Calculated properties

Task: estimate the HSE06 result for a (11-20)-oriented LuLiTe2 surface (space group P-3m1, trigonal) (6.3 Å thin film).
Answer: E_vac − E_CBM 3.4 eV

Q: What does r²SCAN+rVV10 give for a 2D form of ordered WS0.5Te1.5 (space group Pm, monoclinic) (1 layer thick) (remark: doubtful)?
A: The E_vac − E_CBM is 4.8 eV.

Q: What does PBEsol give for a (010)-oriented ordered Ga0.6Al0.4As0.8Sb0.2 surface (space group Cm, monoclinic) (4.1 Å thin film)?
A: The E_vac − E_CBM is 3.8 eV.

Q: What does r2SCAN give for a (001)-oriented FeCa2N2 surface (space group C2/m, monoclinic) (11.2 Å thin film) (remark: not the ground state)?
A: The E_vac − E_CBM is 1.3 eV.

Q: What does PBEsol give for a (11-20)-oriented TiLu2MgO6 surface (space group R-3, rhombohedral) (5.4 Å thin film)?
A: The E_vac − E_CBM is 2.7 eV.

Q: What does HSE06 give for the (010) surface of FeRhS4 (space group P21/c) (11.0 Å film) (remark: doubtful: this k-mesh is coarse for a metal)?
A: The E_vac − E_CBM is 4.5 eV.

Q: What does r2SCAN give for the (10-10) surface of Pb3CdS2Se2 (space group R-3m) (3.6 Å film)?
A: The E_vac − E_CBM is 4.1 eV.

Task: estimate the r2SCAN result for a (110)-oriented Ti2In2O7 surface (space group C2/m, monoclinic) (10.4 Å thin film).
Answer: E_vac − E_CBM 4.0 eV